rev-vdW-DF2 gives the reaction SiH3N(CH3)2* → SiH2N(CH3)2* + H* on Si-terminated tetragonal MoSi2(112) precovered with 3.6 (Cp) per nm² (1.65 nm² cell) (remark: the layer rearranges into a higher form than its reference, and a lower one may exist; the search may have missed a lower arrangement of the layer) a breaking Si-H bond distance at the TS of 1.62 angstrom, an imaginary frequency of the transition state (magnitude, rigid slab) of 253 cm-1, a net Bader charge on the adsorbate in the activated complex of -0.32 e and a zero-point vibrational energy correction to the forward reaction barrier of -0.01 eV.